Simulation summary

[r2SCAN] InCoF6 [R-3], neutral F vacancy, 32-atom cell (remark: doubtful: the cells may differ in a second way, such as a distortion that only some of them made, so their differences needn't come from the stated change): near-Fermi-level density of states (DOS, window half-width ≈ 0.4 eV) = 0.210 states/eV per atom
[PBEsol+SOC] FeAl5 [I4/mcm], neutral Fe vacancy defect, supercell of 24 atoms: near-Fermi-level density of states (DOS, window half-width ≈ 0.4 eV) = 0.503 states/eV per atom
[LDA] Ti8Al7Ge [Immm], close pair: near-Fermi-level density of states (DOS, window half-width ≈ 0.4 eV) = 0.832 states/eV per atom
[PBEsol] WMo2C3 [P-62m], P dopant on a C site, substituted fraction x = 1/18: near-Fermi-level density of states (DOS, window half-width ≈ 0.4 eV) = 0.202 states/eV per atom
[PBEsol] NaGe6 [Cmcm]: near-Fermi-level density of states (DOS, window half-width ≈ 0.4 eV) = 0.305 states/eV per atom, G_VRH = 16.57 GPa, modulus of elasticity (Hill average) = 44.96 GPa, highest Γ-point phonon frequency of the simulation cell = 264.1 cm-1, VRH Poisson's ratio = 0.357, polycrystalline longitudinal elastic wave velocity vl = 3.893 km/s
[SG4] Sr3MgY3S8 [R-3m], Se dopant on a S site (6-fold site), substituted fraction x = 1/16: near-Fermi-level density of states (DOS, window half-width ≈ 0.4 eV) = 0.185 states/eV per atom
[HSE06] ScHfN2 [R-3m]: near-Fermi-level density of states (DOS, window half-width ≈ 0.4 eV) = 0.175 states/eV per atom
[LDA] MgAu14Al [P4/mmm], Cu dopant on an Au site (site 4 of 5), substituted fraction x = 1/28: near-Fermi-level density of states (DOS, window half-width ≈ 0.4 eV) = 0.315 states/eV per atom
[rVV10] Cu2IrBr6 [R-3]: near-Fermi-level density of states (DOS, window half-width ≈ 0.4 eV) = 0.807 states/eV per atom, spin polarisation near the Fermi level = -30.76 %, maximum local spin moment = 0.248 μB
[r2SCAN] Sr2IrNi [R3m]: near-Fermi-level density of states (DOS, window half-width ≈ 0.4 eV) = 1.138 states/eV per atom
[PBEsol] ZrRh2Cu [Fm-3m], neutral Cu vacancy defect, supercell of 32 atoms: near-Fermi-level density of states (DOS, window half-width ≈ 0.4 eV) = 0.682 states/eV per atom
[r²SCAN-L] ordered Hf0.5Zr2.5Ru2 [P4/mmm], Pt dopant on a Ru site (site 1 of 2), x_Pt = 25%: near-Fermi-level density of states (DOS, window half-width ≈ 0.4 eV) = 0.714 states/eV per atom
[PBEsol] Co2Hf3Si4 [C2/m], neutral Hf vacancy defect (13-fold site), supercell of 27 atoms: near-Fermi-level density of states (DOS, window half-width ≈ 0.4 eV) = 0.547 states/eV per atom
[PBEsol] Sc2TiN3 [I4/mmm]: near-Fermi-level density of states (DOS, window half-width ≈ 0.4 eV) = 0.225 states/eV per atom
[r2SCAN] SnGeIn4Se8 [R3m], neutral In vacancy defect (6-fold site), supercell of 28 atoms: near-Fermi-level density of states (DOS, window half-width ≈ 0.4 eV) = 0.210 states/eV per atom
[LDA] AlB2-type NbB2 [P6/mmm], Au substituting for Nb, 1 in 8: near-Fermi-level density of states (DOS, window half-width ≈ 0.4 eV) = 0.326 states/eV per atom
[PBEsol] MgCu2-type YbFe2, Ni dopant on a Fe site, substituted fraction x = 1/16 (remark: 4f moments left out): near-Fermi-level density of states (DOS, window half-width ≈ 0.4 eV) = 1.049 states/eV per atom, spin polarisation near the Fermi level = -31.69 %, net magnetic moment of the simulation cell (spin only) = 24.53 μB, maximum local spin moment = 1.736 μB
[r²SCAN-L] NiAs-type TiSe [P63/mmc], Ni substituting for Ti, 1 in 18: near-Fermi-level density of states (DOS, window half-width ≈ 0.4 eV) = 0.796 states/eV per atom
[r2SCAN] Yb2SnGe2 [P4/mbm], Zn substituting for Ge, 1 in 12 (remark: doubtful: two programs disagree under PBEsol): near-Fermi-level density of states (DOS, window half-width ≈ 0.4 eV) = 4.228 states/eV per atom
[r²SCAN+D3(BJ)] Zr2TaGe2 [P4/mbm], neutral Ge-on-Zr antisite, 40-atom cell: near-Fermi-level density of states (DOS, window half-width ≈ 0.4 eV) = 0.438 states/eV per atom
[r²SCAN+SOC] B1 HfN: near-Fermi-level density of states (DOS, window half-width ≈ 0.4 eV) = 0.289 states/eV per atom
[r²SCAN+SOC] Sc5Sb4Bi [Immm], neutral Sc vacancy (site 2 of 3), 30-atom cell: near-Fermi-level density of states (DOS, window half-width ≈ 0.4 eV) = 0.293 states/eV per atom
[PBEsol] Ni2In3 [P-3m1], Y dopant on an In site (6-fold site), x_Y = 5.56%: near-Fermi-level density of states (DOS, window half-width ≈ 0.4 eV) = 0.352 states/eV per atom
[PBEsol] La6RhSb2 [P31m], neutral N interstitial, supercell of 27 atoms: near-Fermi-level density of states (DOS, window half-width ≈ 0.4 eV) = 1.067 states/eV per atom
[WC] LaAu4Sb [F-43m] (remark: doubtful): near-Fermi-level density of states (DOS, window half-width ≈ 0.4 eV) = 0.350 states/eV per atom
[HSE06] Ag2Sn [P-62m], Zn dopant on an Ag site (13-fold site), substituted fraction x = 1/18: near-Fermi-level density of states (DOS, window half-width ≈ 0.4 eV) = 0.271 states/eV per atom
[HISS] Sc6Ru5Sn [C2/m]: near-Fermi-level density of states (DOS, window half-width ≈ 0.4 eV) = 0.281 states/eV per atom
[GAM] Mn3AlB4 [Pmmm]: near-Fermi-level density of states (DOS, window half-width ≈ 0.4 eV) = 0.497 states/eV per atom, spin polarisation near the Fermi level = 20.03 %, maximum local spin moment = 2.040 μB
[r²SCAN+SOC] ScTiCu4Al2 [P4/mmm], Si dopant on an Al site (14-fold site), substituted fraction x = 1/8: near-Fermi-level density of states (DOS, window half-width ≈ 0.4 eV) = 0.292 states/eV per atom
[HSE06] TaCu2Al [P4mm]: near-Fermi-level density of states (DOS, window half-width ≈ 0.4 eV) = 0.288 states/eV per atom
[PBEsol] Ti3TaRu4 [P4/mmm], neutral antisite Ta on the Ti sublattice (8-fold site), supercell of 32 atoms: near-Fermi-level density of states (DOS, window half-width ≈ 0.4 eV) = 0.720 states/eV per atom
[optB88-vdW] TiNb2WAl12 [Cmm2], neutral C interstitial, supercell of 48 atoms: near-Fermi-level density of states (DOS, window half-width ≈ 0.4 eV) = 0.227 states/eV per atom